reaction Cu(acac)2* + H* → Cu(acac)* + Hacac* on Al/Cu-terminated θ-CuAl2(101), Hacac: acetylacetone (enol), acac: acetylacetonate by harmonic transition-state theory on optB88-vdW//rev-vdW-DF2 (remark: the same calculation in rev-vdW-DF2 missed its lab check on barriers; the path may rise further; the barrier may be far too high, as the path may not begin at the reactant's lowest pose; only an estimate, as no saddle converged) -> log₁₀(k1/s⁻¹), forward step, per site with θ = 1 for each adsorbed reactant, T = 200 °C -1.8, log₁₀(k1/s⁻¹), forward step, per site with θ = 1 for each adsorbed reactant, T = 300 °C 0.8, log₁₀(k1/s⁻¹), forward step, per site with θ = 1 for each adsorbed reactant, T = 400 °C 2.6, log10 of the reverse rate coefficient in s⁻¹ per surface site at 300 °C, for unit coverages of the reacting species 7.7
cyclo[CCH2CH2CHCHCH2CH2CH]* → cyclo[CCH2CH2CHCHCH2CHCH]* + H* on Rh(100) by harmonic transition-state theory on RPBE//rev-vdW-DF2 -> decadic logarithm of the forward rate coefficient in s⁻¹ at 200 °C 11.7, decadic logarithm of the forward rate coefficient in s⁻¹ at 300 °C 11.9, decadic logarithm of the forward rate coefficient in s⁻¹ at 400 °C 12.0, log10 of the reverse rate coefficient in s⁻¹ per surface site at 300 °C, for unit coverages of the reacting species 6.9
SiHBr3* → SiHBr2* + Br* on the Si-terminated Mo5Si3(110) surface by harmonic transition-state theory on optB88-vdW//rev-vdW-DF2 (remark: the same calculation in rev-vdW-DF2 missed its lab check on barriers) -> decadic logarithm of the forward rate coefficient in s⁻¹ at 200 °C 8.5, decadic logarithm of the forward rate coefficient in s⁻¹ at 300 °C 9.2, decadic logarithm of the forward rate coefficient in s⁻¹ at 400 °C 9.7, log10 of the reverse rate coefficient in s⁻¹ per surface site at 300 °C, for unit coverages of the reacting species -8.8, log10 γ at 300 °C, γ = reaction probability per gas-surface collision -2.2
SiBrN(CH3)2(ads) → SiN(CH3)2(ads) + Br(ads) on clean Si-terminated ZrSi2(021), axes c < a < b by harmonic transition-state theory on rev-vdW-DF2 (remark: this method missed its lab check on barriers; the barrier may be too low, as DFT didn't follow the whole path) -> decadic logarithm of the forward rate coefficient in s⁻¹ at 200 °C 11.1, decadic logarithm of the forward rate coefficient in s⁻¹ at 300 °C 11.4, decadic logarithm of the forward rate coefficient in s⁻¹ at 400 °C 11.5, log10 of the reverse rate coefficient in s⁻¹ per surface site at 300 °C, for unit coverages of the reacting species 3.7
the reaction SiH3Cl* → SiH3* + Cl* on Si-terminated PtSi(011) (axes b < a < c) precovered with 3.8 CH2CHCH2 per nm², 1.58 nm² cell by harmonic transition-state theory on rev-vdW-DF2 (remark: this method missed its lab check on clean surfaces' barriers; the barrier may be too high, as the path starts above the reactants' lowest state) -> decadic logarithm of the forward rate coefficient in s⁻¹ at 200 °C 0.3, decadic logarithm of the forward rate coefficient in s⁻¹ at 300 °C 2.2, decadic logarithm of the forward rate coefficient in s⁻¹ at 400 °C 3.6, log10 of the reverse rate coefficient in s⁻¹ per surface site at 300 °C, for unit coverages of the reacting species -2.9, log10(reaction probability per collision from the gas) at 300 °C, site blocking by the layer ignored -10.0
reaction Al(C2H5)(CH3O)* → Al(C2H5)* + CH3O* on Al-terminated D0₂₃-ZrAl3(110) by harmonic transition-state theory on RPBE//rev-vdW-DF2 -> decadic logarithm of the forward rate coefficient in s⁻¹ at 200 °C 5.1, decadic logarithm of the forward rate coefficient in s⁻¹ at 300 °C 6.3, decadic logarithm of the forward rate coefficient in s⁻¹ at 400 °C 7.1, log10 of the reverse rate coefficient in s⁻¹ per surface site at 300 °C, for unit coverages of the reacting species 7.0
reaction Ru(acac)2(CO)2* → Ru(acac)2(CO)* + CO* on Al-terminated RuAl(100) precovered with 14.9 Al per nm², 1.61 nm² cell, acac: acetylacetonate by harmonic transition-state theory on r2SCAN+rVV10//rev-vdW-DF2 (remark: the same calculation in rev-vdW-DF2 missed its lab check on clean surfaces' barriers; the program warned about an electronic state; an adsorbed state may be short-lived; the layer is metastable; may be too fast, as any rise to the separated fragments isn't counted) -> decadic logarithm of the forward rate coefficient in s⁻¹ at 200 °C 1.9, decadic logarithm of the forward rate coefficient in s⁻¹ at 300 °C 3.9, decadic logarithm of the forward rate coefficient in s⁻¹ at 400 °C 5.3
reaction acac* → CH3C(CH)O* + CH3CO* on Al-terminated NiAl(100), acac: acetylacetonate by harmonic transition-state theory on optB88-vdW//rev-vdW-DF2 (remark: the same calculation in rev-vdW-DF2 missed its lab check on barriers; the barrier may be too low, as DFT didn't follow the whole path) -> decadic logarithm of the forward rate coefficient in s⁻¹ at 200 °C 9.3, decadic logarithm of the forward rate coefficient in s⁻¹ at 300 °C 10.1, decadic logarithm of the forward rate coefficient in s⁻¹ at 400 °C 10.8, log10 of the reverse rate coefficient in s⁻¹ per surface site at 300 °C, for unit coverages of the reacting species 3.8